DFT results

When a free-standing 2D crystal of CdSn7O8 [Pmm2, orthorhombic] (2 ML) is calculated with DFT (r2SCAN) (remark: doubtful), the ionization potential (IP) is 4.8 eV. When the (11-20) surface of RbMgSbBr6 [P312] (14.1 Å film) is calculated with PBEsol+D3, the ionization potential (IP) is 6.6 eV. We ran HSE06+D3(BJ) on a free-standing 2D crystal of HfTeSe4 [P2/m, monoclinic] (3 ML) and found that its ionization potential (IP) is 5.9 eV. When a free-standing 2D crystal of InRhF6 [C2/m, monoclinic] (3 ML) is calculated with HSE12, the ionization potential (IP) is 9.5 eV. When the Rb2NaRhBr6 (11-20) surface [P-3m1, trigonal] (slab thickness = 11.0 Å) is calculated with HSE12s, the ionization potential (IP) is 7.1 eV. We ran hybrid DFT (HSE06) on the BaAgSbSe3 (010) surface [P2_1/m, monoclinic] (slab thickness = 10.6 Å) and found that its ionization potential (IP) is 4.8 eV. When a sheet of Po2Bi2S [R-3m] (2 layers) is calculated with r²SCAN+rVV10, the ionization potential (IP) is 5.0 eV. When the Rb3Li2I5 (010) surface [Immm, orthorhombic] (slab thickness = 12.2 Å) is calculated with r²SCAN+D3(BJ)-ATM, the ionization potential (IP) is 5.6 eV. When the AlSb (100) surface [P4_2/mnm, tetragonal] (slab thickness = 11.2 Å) is calculated with DFT (PBEsol), the ionization potential (IP) is 5.0 eV. When AlSb (phase not stated) is measured, the ionisation energy is 5.22 eV (photothreshold). When the LiLuTe2 (11-20) surface [P-3m1, trigonal] (slab thickness = 8.4 Å) is calculated with DFT (PBEsol), the ionization potential (IP) is 5.3 eV. We ran hybrid DFT (HSE06) on the (100) surface of Sr2Cu2ZnO2S2 [I4/mmm] (7.9 Å film) and found that its ionization potential (IP) is 4.7 eV. When a (11-20) slab of FrLuSe2 (thickness ≈ 8 Å, indices referred to the ordered cell, Tl substituted for the outermost Fr) is calculated with DFT (PBEsol), the ionization potential (IP) is 5.0 eV. We ran hybrid DFT (HSE06) on the NaErCl4 (001) surface [P2/c, monoclinic] (slab thickness = 6.8 Å) and found that its ionization potential (IP) is 8.4 eV. We ran SCAN+rVV10 on the Rb3TaSe2Po2 (110) surface [Fmm2, orthorhombic] (slab thickness = 12.7 Å) and found that its ionization potential (IP) is 5.0 eV. We ran HSE12s on the (110) surface of MgAuBiTe3 [P21/m] (7.8 Å film) and found that its ionization potential (IP) is 5.3 eV. When the RbAu2PSe4 (100) surface [I222, orthorhombic] (slab thickness = 12.8 Å) is calculated with r²SCAN+D3(BJ)-ATM, the ionization potential (IP) is 4.8 eV.